Computed values

At the r2SCAN+rVV10 level, a Cl atom (bonded to W, and to 2 Mo of the surface) of intact adsorbed WCl5 on Mo(110), with half a layer of O in threefold hollows (2×1) (coverage 0.89 per nm²) (remark: partly dissociated, with a bond stretched by over 18%; at best metastable, as a reacted form is lower) shows a chlorine–tungsten bond length of 2.72 Å, a minimum Cl–Mo bond distance to the substrate of 2.51 Å, a longest adsorbate–surface Cl–Mo bond of 2.80 Å and a height h above the top non-H atom of the adsorbate-free slab of 1.2 Å.